Computed values

r2SCAN+rVV10 predicts that a C atom (bonded to 3 H and N; one of 6 alike) of intact adsorbed ZrCp(NMe2)3 on pristine Cu(111) (surface coverage 0.67 nm⁻²) has a C-H bond length (min) of 1.09 Å, a maximum bond distance r_max(C–H) of 1.10 Å, a C–N bond length of 1.46 Å and a perpendicular height above the outermost heavy atom of the adsorbate-free substrate of 2.8 Å.